crystal & system & functional & remark & result \\
\hline
adlayer of dmap on Al-terminated NiAl(100) & 1.49 nm² cell, dmap: 1-dimethylamino-2-propoxide & r2SCAN+rVV10//rev-vdW-DF2 & not checked against measurements & E$_{form}$ per adsorbate (average), coverage 0.7 nm⁻², gas-phase references CH$_{4}$, H$_{2}$O, NH$_{3}$ and H$_{2}$ 2.16 eV; E$_{form}$ per adsorbate (average), coverage 1.3 nm⁻², gas-phase references CH$_{4}$, H$_{2}$O, NH$_{3}$ and H$_{2}$ 2.26 eV; E$_{form}$ per adsorbate (average), coverage 2.0 nm⁻², gas-phase references CH$_{4}$, H$_{2}$O, NH$_{3}$ and H$_{2}$ 2.39 eV; E$_{form}$ per adsorbate (average), coverage 2.7 nm⁻², gas-phase references CH$_{4}$, H$_{2}$O, NH$_{3}$ and H$_{2}$ 2.52 eV; E$_{form}$ per adsorbate (average), coverage 3.3 nm⁻², gas-phase references CH$_{4}$, H$_{2}$O, NH$_{3}$ and H$_{2}$ 2.87 eV; E$_{form}$ per adsorbate (average), coverage 4.0 nm⁻², gas-phase references CH$_{4}$, H$_{2}$O, NH$_{3}$ and H$_{2}$ 3.04 eV \\
layer of adsorbed CH on Al-terminated D0₂₃-ZrAl$_{3}$(110) & 1.47 nm² cell & RPBE//rev-vdW-DF2 & not checked against measurements; the surface itself rearranges & average formation energy per adsorbate with respect to CH$_{4}$ and H$_{2}$ gases, 10.2 adsorbates/nm² 1.96 eV \\
rhodium (100) substrate carrying an adsorbed layer of atomic oxygen & 1.16 nm² cell & r2SCAN+rVV10//rev-vdW-DF2 & the surface itself rearranges; may be far too high, as forms that rebuild the surface were set aside & average formation energy per adsorbed species at 13.8 per square nanometre, relative to O$_{2}$ in the gas phase -1.64 eV; average formation energy per adsorbed species at 16.3 per square nanometre, relative to O$_{2}$ in the gas phase -1.47 eV; average formation energy per adsorbed species at 17.2 per square nanometre, relative to O$_{2}$ in the gas phase -1.34 eV \\
H* on Al/Cu-terminated η2-CuAl(001) (b < c < a) & 1.23 nm² cell & optB88-vdW//rev-vdW-DF2 & not checked against measurements; the surface itself rearranges; at best metastable in rev-vdW-DF2; may be far too high, as forms that rebuild the surface were set aside & average formation energy per adsorbed species at 23.5 per square nanometre, relative to H$_{2}$ in the gas phase 0.08 eV \\
adlayer of NiCp on Al-terminated Ni2Al3(10-11) & 1.93 nm² cell & RPBE//rev-vdW-DF2 & not checked against measurements & adsorbate formation energy averaged over the layer, 0.5 nm⁻², with chemical potentials set by Ni(s), CH$_{4}$(g) and H$_{2}$(g) 4.66 eV; adsorbate formation energy averaged over the layer, 1.0 nm⁻², with chemical potentials set by Ni(s), CH$_{4}$(g) and H$_{2}$(g) 4.67 eV; adsorbate formation energy averaged over the layer, 1.6 nm⁻², with chemical potentials set by Ni(s), CH$_{4}$(g) and H$_{2}$(g) 4.69 eV; adsorbate formation energy averaged over the layer, 2.1 nm⁻², with chemical potentials set by Ni(s), CH$_{4}$(g) and H$_{2}$(g) 4.70 eV; adsorbate formation energy averaged over the layer, 2.6 nm⁻², with chemical potentials set by Ni(s), CH$_{4}$(g) and H$_{2}$(g) 4.99 eV; adsorbate formation energy averaged over the layer, 3.1 nm⁻², with chemical potentials set by Ni(s), CH$_{4}$(g) and H$_{2}$(g) 5.28 eV \\